First-principles data

Compound	Symmetry	Theory	Energy of mixing ΔE$_{mix}$ (reference states: RaMgPH and RaMgSbH, both in space group P3m1) [meV atom⁻¹]
H$_4$Mg$_4$P$_3$Ra$_4$Sb	#156	HSE06	7.691